DFT results

Ru in P63/mmc, ordered alloy with Y on 1 of 16 Ru sites, neutral Ru15Y cell of symmetry P-6m2, in tension along [0001], other stresses relaxed by r2SCAN (remark: run without spin, though a magnetic state lies lower at the highest stress) => transverse strain along [21̄1̄0] at 15% tensile strain -2.8 %, transverse strain along [21̄1̄0] at 17.5% tensile strain -3.2 %, transverse strain along [21̄1̄0] at 20% tensile strain -3.6 %
c-Si, defect pair of Te on a lattice site and Pt on a lattice site, charge 0, atom: Te with 1 Pt at 2.57 Å and 3 Si at 2.57 Å, part of the defect by r2SCAN ΔSCF (remark: such values missed their lab check, which had only other elements; the ground state's spin is unsure; one k-point can split like atoms by about 0.3 eV) => Te 3d XPS chemical shift vs. Te on the Si site (q = +2) -1.12 eV, Te 3d initial-state CLS vs. Te_Si (q = +2) -1.15 eV, final-state component of the Te 3d CLS (vs. Te_Si with q = +2) 0.03 eV
La₂O₃(0001) (hexagonal, hydroxylated, 10.0 OH/nm²), Mo atom (bonded to 2 O and 2 Cl, and to 2 O of the surface) of intact adsorbed MoO2Cl2, adsorbed at a surface density of 0.83 × 10¹⁴ per cm² by r2SCAN on r2SCAN+rVV10 geometries (remark: one of several forms of this termination; the surface is metastable, as it has a lower form; partly dissociated, with a bond stretched by over 18%; a bond of the surface opens; a little less sure, as it converged slowly) => Bader charge of Mo with the core hole (hole charge included) 2.27 e, Bader electron gain ΔN of the adsorbate in response to core ionization (overestimates the transferred charge) 0.47
perovskite BaZrO₃:Ta,N (1 Ta_Zr + 1 N_O per 8 f.u.), stress-free P4 structure, lowest-energy arrangement identified by r2SCAN+rVV10 (remark: not checked against measurements; its symmetry isn't settled) => greatest distance of any O atom from its ideal site 0.07 Å, greatest distance of any N atom from its ideal site 0.08 Å
gas-phase protolysis Ru(Me-amd)2(CO)2 + CH3CH(CH3)OH → Ru(CH3CH(CH3)O)(Me-amd)(CO)2 + HMe-amd, HMe-amd: N,N'-dimethylacetamidine, Me-amd: N,N'-dimethylacetamidinate by PBE0-D3(BJ)//ωB97X-D3(BJ) (remark: the same calculation in ωB97M-V missed its lab check on activation energies; the saddle lies below the separated products) => enthalpy of activation at 298 K (singlet pathway, from separated reactants) 26.0 kJ/mol
monolayer WS₂, one impact of a neutral 5 eV Cl atom, normal incidence, impact line 0.49 Å from a top S atom and 1.42 Å from a W atom 1.6 Å below the top, slab at 0 K by RPBE molecular dynamics (remark: not checked against measurements; one trajectory, not a mean) => final kinetic energy of the scattered Cl atom 1.33 eV, energy ratio E_1/E_0 of the scattered Cl projectile 26.7 %
Zn_Ti substitutional defect in amorphous Ti₄₂Si₈N₅₀, mean value over the sites sampled by r2SCAN (remark: not checked against measurements; a learned potential made the glass; other atoms move most in some hops; sites were chosen for an easy hop of the host's atom) => ΔQ relative to Ti self-diffusion (ΔE_m − E_b, vacancy mechanism, E_b > 0 for attraction) -0.93 eV
the reaction Co(Me-amd)2(g) + 4 SiH3Cl(g) → CoSi2(s) + 2 CH3CHNCH3(g) + 2 SiCl2(g) + 2 HCN(g) + 7 H2(g), Me-amd: N,N'-dimethylacetamidinate by r2SCAN+rVV10//rev-vdW-DF2 (remark: this method missed its lab check, putting depositions too far uphill) => electronic energy of reaction 4.85 eV, reaction free energy at 200 °C with each gas at 1 bar -0.76 eV, reaction free energy at 300 °C with each gas at 1 bar -1.77 eV, reaction free energy at 400 °C with each gas at 1 bar -2.79 eV
bare anatase TiO₂(001), etch step COF2(g) → COF (on 1 O and 1 Ti) + F (on 1 Ti) (COF2 breaking its C-F bond), 1.28 nm² surface cell by ωB97M-V//r2SCAN+rVV10 (remark: not checked against measurements; a barrierless path may exist; a higher saddle may lie on the way; the path starts from an adduct; the saddle covers only a later part of the step; the saddle covers only part of the step; the surface is metastable, as it has a lower form) => reverse barrier 1.06 eV
perovskite BaTiO₃:Nd,Al (2 Nd_Ba + 2 Al_Ti per 8 f.u.), SG Cm, 1 SQS cell, unstressed by r2SCAN+rVV10 (remark: not checked against measurements) => effective coordination number of Ba 11.9, greatest distance of any Ba atom from its ideal site 0.05 Å, mean distance between titanium and its coordinating neighbours 1.960 Å, shortest Ti–ligand distance 1.874 Å, effective coordination number of Ti 5.8, greatest distance of any Ti atom from its ideal site 0.13 Å
BN in the cubic F-43m structure with 1.56% of the B atoms replaced by Be (1.3×10²¹ cm⁻³), periodic dopants in the neutral charge state, lattice vectors of the r2SCAN-relaxed undoped host, spin-orbit effects omitted by LAK on r2SCAN geometries (remark: the same calculation in HSE06 missed its lab check) => optical effective mass of holes m*_opt 0.759 m₀, bare free-carrier plasmon energy 1.55 eV
restructured bare β-Ga₂O₃(010) surface, recoil ejection of O from the surface, O on top of the slab, bound to the surface by 2 O-Ga bonds, kicked 50° off the outward normal along a random unobstructed azimuth, 1.37 nm² lateral cell, 0 K by HSE06 on r2SCAN geometries (remark: not checked against measurements) => rigid dissociation energy for loss of neutral O (no atoms relaxed) 6.22 eV
monoclinic HfO2(001) between Ti3AlC(001) electrodes, Ti atom (bonded to 2 C at 2.02 Å, 1 O at 2.05 Å and 2 Al at 2.83 to 2.91 Å; bonded to the added O; 2.2 Å into the electrode from the electrode's other outer plane) at interstitial O (4.1 Å into the electrode from the electrode's outer plane) in a stack by PBEsol ΔSCF on r2SCAN geometries (remark: atoms' shifts narrowly missed their lab check; one small model of the interface; the stack's own moments are left out) => XPS binding-energy shift of Ti 2p from the same atom's defect-free value 0.27 eV, Ti 2p initial-state shift referenced to the same atom without the defect 0.23 eV, final-state term of ΔE_B(Ti 2p) relative to the same atom in the defect-free model 0.04 eV
zinc-blende GaAs, Mn dopant on a Ga site, charge -1, spin 5/2, about Td symmetry, nucleus: As with 4 Ga at 2.44 to 2.45 Å, 6.2 Å from the atom with the most spin, mean of 12 alike by PBEsol on HSE06 geometries => C_Q(⁷⁵As) -8.78 MHz, Voronoi spin population of the atom 0.010 electrons
TaS3 in C2/m, r2SCAN structure, axes b < c < a by HSE06 + Boltzmann transport with a constant mean free path (remark: not checked against measurements; without dispersion, so weakly bound layers or chains may lie too far apart) => relative resistivity change in a transverse magnetic field (orbital effect, averaged over three axes, B times mean free path of 100 T nm) 2.2 %, relative resistivity change in a transverse magnetic field (orbital effect, averaged over three axes, B times mean free path of 1000 T nm) 110 %, orbital Δρ_∥/ρ_0 averaged over three axes at Bℓ = 100 T·nm 2.1 %, orbital Δρ_∥/ρ_0 averaged over three axes at Bℓ = 1000 T·nm 62 %
gas-phase dissociation BMe2(SiMe3)⁺ → BMe(SiMe3) + CH3⁺ by ωB97M-V//ωB97X-D3(BJ) (remark: not checked against measurements) => dissociation energy at 0 K 6.10 eV
Hf₀.₅Zr₀.₅O₂:(Si,Ce) in the polar Pca2₁ phase, on 6.25% and 6.25% of cation sites respectively, zero external stress, single Hf₁₄Zr₁₄Si₂Ce₂O₆₄ SQS cell, concerted ferroelectric switching via tetragonal geometry by r2SCAN+rVV10 (remark: not checked against measurements; the tetragonal structure is distorted; the reversed state isn't stable) => barrier to reach the tetragonal phase 9.2 meV per formula unit
parallel bilayer of CdI2-type ZnCl2 on HfS2 midway between AbC AbC and AbC BcA stacking, stacking listed bottom to top, anions in uppercase, layers strained to a common in-plane lattice constant by rev-vdW-DF2 (remark: not checked against measurements) => relative energy with respect to AbC AbC stacking 15.95 meV per unit cell, interlayer distance between facing atomic planes 3.146 Å, change in electrostatic potential from the bottom vacuum to the top vacuum 72.1 mV
α-GaN, Tc dopant on a Ga site, charge state 0 by r2SCAN (remark: such values missed their lab check) => initial-state N 1s core-level binding-energy shift relative to the perfect crystal, averaged over 3 atoms 2.0 Å from the defect center 0.14 eV, initial-state chemical shift of the nitrogen 1s binding energy for one atom 2.1 Å from the centre of the defect, referenced to the perfect lattice 0.03 eV, initial-state chemical shift of the nitrogen 1s binding energy for one atom 3.1 Å from the centre of the defect, referenced to the perfect lattice 0.17 eV
a-Ga-Zn-O (cation ratio Ga:Zn = 1:1), O atom (bonded to 1 Ga and 3 Zn; 2.65 Å from the defect) at an O vacancy (charge +2; the missing O was bonded to 1 Ga and 3 Zn; nearest metals Ga at 2.2 Å, Zn at 2.7 Å, Zn at 2.8 Å, Zn at 2.8 Å and Zn at 3.1 Å) by r2SCAN (remark: such values missed their lab check; a learned potential made the glass; includes a lasting rearrangement of the glass) => electric quadrupole coupling constant C_Q of the O-17 nucleus -2.98 MHz, quadrupolar asymmetry 0.62
GeO₂ in the amorphous state, one HF molecule, at one cell's bottleneck, in a ring of 9 Ge and 9 O atoms, centred 2.43 Å from the nearest atom of the undisturbed glass, closest contact H to O 1.75 Å by r2SCAN+rVV10 (remark: a learned potential made the glass) => jump distance 3.3 Å, net displacement of the most displaced host atom in the barrier-crossing event 0.6 Å, single-hop migration barrier from the shallower site (coarser settings) 0.35 eV, barrier height of that single hop above the lower of its two minima, at coarser numerical settings 0.35 eV
amorphous In-Ga-Zn oxide (In:Ga:Zn = 2:1:1), O atom (neighbours In at 2.08 Å (which has 5 O), In at 2.10 Å (4 O), In at 2.27 Å (4 O), In at 2.30 Å (5 O); 2.69 Å from the defect) at an O vacancy (charge 0; the missing O was bonded to 3 In and 1 Zn; nearest metals Zn at 1.5 Å, In at 2.1 Å, In at 2.1 Å, In at 2.6 Å and In at 3.5 Å) by LAK on r2SCAN geometries (remark: such values missed their lab check; a learned potential made the glass; it may ionize in a larger cell; the sign means little, as η is near 1) => electric quadrupole coupling constant C_Q of the O-17 nucleus -2.05 MHz, quadrupolar asymmetry 0.90
amorphous In-Ga-Zn oxide (In:Ga:Zn = 2:3:1), O atom (bonded to 2 In, 1 Ga and 1 Zn; 3.55 Å from the defect) at an O vacancy (charge +2; the missing O was bonded to 2 In, 1 Ga and 1 Zn; nearest metals In at 2.0 Å, Zn at 2.0 Å, In at 2.4 Å, Ga at 2.6 Å and Ga at 3.6 Å) by HSE06 on r2SCAN geometries (remark: such values missed their lab check; a learned potential made the glass) => electric quadrupole coupling constant C_Q of the O-17 nucleus 3.27 MHz
amorphous HfO2 on amorphous Al2O3, O atom (bonded to 3 Hf at 2.04 to 2.36 Å; 4.7 Å from the defect's centre; 3.3 Å into the amorphous HfO2 from the other interface) at an O vacancy (charge 0; 4.1 Å into the amorphous HfO2 from the interface) in a stack by HSE06 (remark: one small model of the interface) => oxygen partial atomic charge (IAO scheme, ground state) -0.78 e